Calculated properties

Within PBEsol, the band of the bend of OH bonded to Hf and Si (one mode per cell) at the reacting site before the step O-HfCl3* + HCOOH → O-HfCl2(O2CH)* + HCl (earlier: HfCl4 binds at O-H and loses Cl as HCl) on low-cristobalite SiO$_2$(101) (single-silanol coverage: 4.9 nm⁻²) (cell area 1.6 nm²) (remark: such values missed their lab check in r2SCAN+rVV10) is found to have a harmonic vibrational frequency of 1152 1/cm. The adsorbed product of the step N-H* + SiH(NMe2)3 → N-Si(NMe2)3* + H2 on β-Si3N4(0001) with 6.0 NH2 and 6.0 NH per nm² (coverage 0.67 per nm²) was studied in r²SCAN on r²SCAN+rVV10 geometries (remark: the product may have lower forms), where its vacuum-level shift upon adsorption (vs. the adsorbate-free surface) equals 0.08 eV. Within r²SCAN-D4/SMD//B3LYP-D4, the aqueous cleavage of the Si-O bond of Si(CH$_2$Cl)(CH$_3$)$_2$-OSiH$_3$ (a cluster model of a silylated oxide or low-k film) by HF (with 3 extra explicit water molecules and 1 M etchant, via an associative route) (remark: this method missed its lab check; in ωB97M-V/SMD it lies below a neighboring minimum, so is no barrier from that side) is found to have a ΔG‡(TS1) relative to separated reactants (Si–F formation + 2 H transfers, 25 °C) of 92.2 kJ/mol and a Gibbs free energy ΔG at 25 °C of the second transition state, involving cleavage of the Si–O bond and 2 hydrogen transfers, referenced to infinitely separated reactants of 88.2 kJ/mol. Ni(iPr-dad)2 adsorbed on Al/Ni-terminated NiAl(110) precovered with 7.3 CH3 per nm² (1.64 nm² cell, iPr-dad: 1,4-diisopropyl-1,4-diazabutadiene) was studied in optB88-vdW//rev-vdW-DF2 (remark: the same calculation in rev-vdW-DF2 missed its lab check on clean surfaces), where its binding energy to the surface (negative if bound) equals -1.05 eV and its adsorption energy difference from the bare surface (positive if weaker) equals 0.34 eV. Within r²SCAN, the 96 O atoms in amorphous In-Zn oxide (In:Zn = 2:1) (defect-free, quenched sample 8) (remark: not checked against measurements; a learned potential made the glass) is found to have an atom-to-atom spread (1σ) of the initial-state O 1s shift of 0.36 eV, a most negative O 1s core-level binding-energy shift from the average (initial-state approximation) of -0.88 eV and a highest initial-state O 1s binding energy minus the mean for the same atoms of 0.82 eV. BH$_3$ on Mo(321) with 3.6 preadsorbed N(CH$_3$)$_2$ per nm² (surface cell area 1.11 nm²) was studied in rev-vdW-DF2, where its net atoms-in-molecules (AIM) charge of the adsorbate equals -0.90 e, its work function change upon adsorption, ΔΦ equals -0.01 eV and its largest harmonic frequency of the adsorbed species equals 1970 1/cm. The Si primary knock-on atom (PKA) in SiC (P6$_3$mc) (4H polytype, PKA on one of the polytype's inequivalent sites, bonded to 4 C, 192-atom supercell at 0 K, recoil about 3° from [11-20] and 37° from a bond to a neighbour, impact parameter 0.2 Å with the Si atom 3.1 Å ahead, single trajectory at 56.3 eV recoil energy) was studied in r²SCAN molecular dynamics, where its kinetic energy of the primary knock-on atom at 3.44 fs equals 50.10 eV, its kinetic energy of the primary knock-on atom at 5.2 fs equals 43.66 eV, its kinetic energy of the primary knock-on atom at 7.71 fs equals 35.84 eV, its kinetic energy of the primary knock-on atom at 11.21 fs equals 18.71 eV, its kinetic energy of the primary knock-on atom at 16.75 fs equals 9.14 eV and its kinetic energy of the primary knock-on atom at 24.91 fs equals 5.19 eV. 3.0×10²¹ cm⁻³ Ti-doped SiC (polytype 4H, P63mc, C-site dopant fraction 6.25%) (periodically repeated neutral dopants, k site coordinated by 4 Si, r2SCAN lattice constants of the pristine host, site symmetry m, no SOC) was studied in HSE06 on r²SCAN geometries (remark: not checked against measurements; the structure may be peculiar to so small a cell), where its calculated mean energy of the second-lowest Ti d level in the gap (above the valence band edge) equals 1.82 eV, its calculated bottom of the second-lowest Ti d level in the gap (above the valence band edge) equals 1.65 eV, its calculated top of the second-lowest Ti d level in the gap (above the valence band edge) equals 2.07 eV, its filling of the second-lowest Ti d level in the gap equals 100 % and its share on Ti of the second-lowest Ti d level in the gap equals 49 %. An O atom (bonded to 3 Ga; 2.81 Å from the defect) at interstitial H (charge -1; as H on metal; nearest metals Ga at 1.5 Å, Ga at 2.5 Å, Ga at 2.8 Å, Ga at 2.9 Å and Ga at 2.9 Å) in amorphous Ga-Zn oxide (Ga:Zn = 5:1) was studied in r²SCAN (remark: such values missed their lab check; a learned potential made the glass; usually not the lowest form at this charge; includes a lasting rearrangement of the glass), where its ¹⁷O quadrupolar coupling constant C_Q equals 5.72 MHz and its η$_Q$ equals 0.39. the transition state of the gas-phase protolysis Ti(CH3O)Br3 + CH3OH → Ti(CH3O)2Br2 + HBr (singlet path) was studied in ωB97X-D3(BJ), where its imaginary frequency magnitude equals 708 1/cm and its Hirshfeld partial charge summed over the first reactant's atoms equals -0.07 e. Within r²SCAN+rVV10//rev-vdW-DF2, H$_2$ on F/Rh(111) at an F precoverage of 11.9 atoms/nm² (surface cell area 1.01 nm²) (remark: the same calculation in rev-vdW-DF2 missed its lab check on clean surfaces; it may split as it lands; the slab's lower magnetic state isn't used) is found to have an adsorption energy difference from the bare surface (positive if weaker) of 0.22 eV. The etch step (*Si)2(*SiCl)SiCl + CF3(g) → (*Si)(*SiCl)SiCl(CF3) + *Si• (CF3• breaking the Si-Si back bond) on Si(100)-2×1 with the dangling bond of every dimer atom saturated by one Cl (1.18 nm² surface cell) was studied in HSE06-D3(BJ)//r²SCAN+rVV10 (remark: this method missed its lab check on barriers; a higher saddle may lie on the way; a lower path may exist; semilocal DFT tends to lower or remove radicals' barriers), where its E$_a$ (from the adsorbed state) equals 1.10 eV, its E$_{TS}$ (relative to separated reactants) equals 1.00 eV, its back-reaction barrier equals 0.88 eV and its overall barrier height (largest energy of any state relative to any preceding state) equals 1.10 eV. Within HSE06, a complex of copper in an interstitial position and gallium substituting for aluminum in alpha-Al$_2$O$_3$ (charge +3, spin 1, about C1 symmetry, nucleus: Ga with 6 O at 1.85 to 2.20 Å, part of the defect, 3.78 Å from the atom with the most spin) (remark: the isotropic part lacks core polarization) is found to have a principal value of A(⁶⁹Ga) closest to zero of -1.80 MHz, an intermediate-magnitude principal value of the ⁶⁹Ga hyperfine tensor of -4.10 MHz and a gallium-69 hyperfine parameter along the principal axis of strongest coupling of -4.21 MHz. Within r²SCAN, carbon substituting for magnesium in MgZnO$_2$ (Pmc2$_1$) (alloy with ordered site occupancies) is found to have a QTAIM charge of the C atom with the defect in the +2 charge state of 1.95 e and a QTAIM charge of the C atom with the defect in the 0 charge state of 1.22 e. Within HSE06, Sn on Ga's site next to a vacancy of As in zinc-blende GaAs (F-43m) (charge +1, spin 1/2, about Cs symmetry, nucleus: Sn with 3 As at 2.71 to 2.73 Å, part of the defect, 3.32 Å from the atom with the most spin) (remark: this charge is never the stable one; the isotropic part lacks core polarization) is found to have an A(¹¹⁹Sn) principal value (smallest in magnitude) of -2496 MHz, a ¹¹⁹Sn hyperfine A-tensor eigenvalue with the second-largest absolute value of -2593 MHz and an A(¹¹⁹Sn) principal value (largest in magnitude) of -2690 MHz. Within r²SCAN+rVV10 on rev-vdW-DF2 geometries, an ordered monolayer of the carboxylic acid C7H6O2 (R-COOH → RCOO* + ½ H2, R = phenyl) on clean Au(111) (Γ = 3.43 molecules nm⁻², 1/cell) (remark: this kind of calculation missed its lab check; such changes were mostly too negative; without the herringbone reconstruction) is found to have a ΔWF upon coating of -0.89 eV. solid Zr(C11H19O2)4 (C11H19O2 has SMILES CC(C)C(=O)C=C([O-])CC(C)(C)C) (molecular crystal, SG C2/c, 2 f.u./primitive cell, hypothetical packing modeled on the Hf analog) was studied in r²SCAN+rVV10//rev-vdW-DF2 (remark: the same calculation in rev-vdW-DF2 missed its lab check on differences between like compounds), where its static energy of sublimation ΔE$_{sub}$, phonons and molecular vibrations excluded equals 206.4 kJ/mol and its molar enthalpy of sublimation at T = 298 K equals 204.4 kJ/mol. Within ωB97X-D3(BJ), the reactant complex of the gas-phase protolysis WOCl4 + CH3C(O)OH → WO(CH3C(O)O)Cl3 + HCl (singlet) is found to have a W-Cl bond length (bond that breaks during the reaction) of 2.37 Å, a W-Cl Mayer bond order (bond broken by the reaction) of 0.88, a H-O bond length (bond that breaks during the reaction) of 0.99 Å, a H-O Mayer bond order (bond broken by the reaction) of 0.89, a r_W–O (bond formed during the reaction) of 2.31 Å and a W-O Mayer bond order (bond formed by the reaction) of 0.29. the gas-phase addition WOF4 + SiCl(CH3)3 → W(Si(CH3)3(O))ClF4 was studied in transition-state theory with Eckart tunneling on PW6B95-D3(BJ)//ωB97X-D3(BJ) (remark: not checked against measurements; may be far slower at low pressure), where its log₁₀ of the rate coefficient in cm³ molecule⁻¹ s⁻¹ at 100 °C in the high-pressure limit equals -26.3, its log₁₀ of the rate coefficient in cm³ molecule⁻¹ s⁻¹ at 200 °C in the high-pressure limit equals -24.0, its log₁₀ of the rate coefficient in cm³ molecule⁻¹ s⁻¹ at 300 °C in the high-pressure limit equals -22.5 and its log₁₀ of the rate coefficient in cm³ molecule⁻¹ s⁻¹ at 400 °C in the high-pressure limit equals -21.4. Within HISS, V_Si near the nitrided SiO$_2$/4H-SiC interface on the polar faces (1.3 Å into the 4H-SiC from interface 2, the C face, (000-1), of 4H-SiC against nitrided SiO2, at a site bonded to 2 C + 2 N) (remark: one site in one model; the defect moves or rebonds away from this site; includes a wider rearrangement of the stack; not converged with the cell's size; the same calculation in HSE06 missed its lab check) is found to have a trap energy E$_T$ − E$_V$ for the +2/0 transition, with E$_V$ of 4H-SiC of 1.84 eV. A complex of zinc substituting for gallium and zinc substituting for gallium in GaP (charge -1, spin 1/2, about C2v symmetry, nucleus: P with 4 Ga at 2.36 to 2.38 Å, 7.7 Å from the atom with the most spin, mean of 2 alike) was studied in DD-PBE0 on HSE06 geometries (remark: probably depends on the cell's size; the isotropic part lacks core polarization), where its isotropic ³¹P hyperfine coupling constant equals 7.85 MHz and its b(³¹P) (A∥ = a + 2b) equals 11.0 MHz. Within RPBE ΔSCF on r²SCAN+rVV10 geometries, a Cl atom (in Cl3Ti; bonded to Ti, and to Al of the surface; one of 2 alike) of the adsorbed product of the step TiCl4 → TiCl3* + Cl* on clean Al(111) (surface coverage 0.91 nm⁻²) (remark: its lab check passed, but had no case like this; the product may have lower forms) is found to have a Cl 2p3/2 core-level binding energy (CLBE, Fermi-level reference, aligned to one measured peak) of 198.96 eV. Within HSE06, a complex of tantalum substituting for hafnium and calcium substituting for hafnium in baddeleyite-type HfO$_2$ (charge -2, spin 1/2, about C1 symmetry, nucleus: Hf with 7 O at 2.05 to 2.24 Å, 3.41 Å from the atom with the most spin) is found to have an integrated spin magnetization in the atom's Voronoi volume of 0.008 electrons, an integrated s spin density inside the atomic PAW sphere of 0.001 electrons and a d-orbital spin population in the atom's PAW sphere of 0.007 electrons. the gas-phase dissociative ionization e⁻ + MnCp(CO)(NH3) → MnCp(CO) + NH3⁺ + 2 e⁻ was studied in ωB97M-V//ωB97X-D3(BJ) (remark: not checked against measurements; a ground state's spin is unsure), where its thermochemical reaction threshold ΔE(0 K) equals 10.65 eV.